PET-OMat-S (machine-learned potential) run on HfTiNbN3 (space group Imm2) finished: lowest zone-center optical phonon frequency (negative if imaginary) = 112.8 1/cm
SCAN run on Al₃ScO₆ (space group P3̄m1, trigonal), neutral Al-on-Sc antisite defect, 40 atoms/cell finished: theoretical largest eigenvalue gap in the neighborhood of the Fermi level = 4.149 eV, theoretical HOMO-LUMO gap = 4.149 eV
hybrid DFT (HSE06) run on CrBr₃ (space group R3̄, rhombohedral), sheet, layer count 1 finished: CBM depth below vacuum = 4.50 eV
PET-OMAD-S (machine-learned potential) run on Be₄CdS₃Se₂ (space group R3m, rhombohedral) finished: volume per atom = 17.2 Å3/atom
DFT (PBEsol) run on Ta₄HfC₅ (space group R3̄m, rhombohedral) finished: bulk modulus B_0 = 325 GPa
DFT (PBEsol) run on ordered Sn₀.₅Si₀.₅O₂ (space group C2, monoclinic) finished: enthalpy of formation = -1.92 eV atom⁻¹
DFT (PBE) run on phenacite-type Ge₃N₄, (0001) surface plane, film thickness 7.7 Å finished: CBM depth below vacuum = 5.18 eV
DFT (PBEsol) run on Al4PAs3 (space group Pmm2), Te substituting for As (site 2 of 2), 1 in 12 (remark: doubtful) finished: substitutional energy = 1.10 eV